DFT results

crystal  symmetry  case  method  remark  ionization energy [eV]
YHOSe(010) surface  No. 11  11.8 Å film  r²SCAN+D3(BJ)  -  5.11
ordered Mg0.2Cd0.8Se(100) surface  No. 82  4.8 Å film  BEEF-vdW  -  6.04
Mg2Sn2GeO8(100) surface  No. 12  15.0 Å film  hybrid DFT (HSE06)  -  7.26
NaAg4Cl5  I4/mmm  (100) surface, 5.8 Å film  hybrid DFT (HSE06)  doubtful: the cells may differ in a second way, such as a distortion that only some of them made, so their differences needn't come from the stated change  6.32
ordered InP0.25Sb0.75(11-20) surface  No. 160  11.2 Å film  DFT-PBEsol  -  4.67
Sr2Ca2Bi2S(100) surface  No. 139  10.3 Å film  DFT (r2SCAN)  -  3.28
In3GaSe3S  -  Zn substituting for Ga in a sheet, 1 in 4  WC  -  5.57
CsCuF3(100) surface  No. 127  12.9 Å film  r²SCAN+rVV10  -  6.49
BiSbSeTe2  -  nanosheet  HSE12s  doubtful  5.58
YO2(010) surface  No. 12  7.4 Å film  LAK  -  4.32
Si2CSn(100) surface  No. 42  9.2 Å film  DFT (LDA)  -  5.10
Sr2CaP4(010) surface  No. 43  8.6 Å film  TASK  -  3.00
KO(110) surface  No. 64  9.6 Å film  DFT (LDA)  -  2.43
Rb2PdF3Br(110) surface  No. 38  7.2 Å film  DFT-PBEsol  doubtful: the cells may differ in a second way, such as a distortion that only some of them made, so their differences needn't come from the stated change  4.94
Pb3Sn2Se2Te3(11-20) surface  No. 160  6.6 Å film  DFT-PBEsol  -  4.47
Sr2Sb2Te  -  (101) film, about 12 Å thick (on the ordered crystal's own axes), with Bi for the outermost Sb  hybrid DFT (HSE06)  -  2.75
GaAlAsSb(010) surface  No. 25  18.8 Å film  hybrid DFT (HSE06)  -  5.08
Na2PdCl6  No. 148  nanosheet, 2 layers  DFT (LDA)  -  7.87
ordered Mg0.25Zn0.75O(010) surface  No. 11  6.0 Å film  DFT (LDA)  -  4.99
Ga5P2Sb3  Imm2  (100) surface, 8.3 Å film  DFT (LDA)  -  5.07
BaMg2P2O8  P-3  (10-11) surface, 8.0 Å film  DFT (r2SCAN)  -  6.47
Sr2Cu2ZnO2S2(100) surface  No. 139  4.0 Å film  DFT (LDA)  -  2.53
Rb2RhCo2S4(110) surface  No. 69  9.8 Å film  hybrid DFT (HSE06)  -  4.15
Rb2CdSbH(010) surface  No. 11  4.7 Å film  vdW-DF2  -  2.97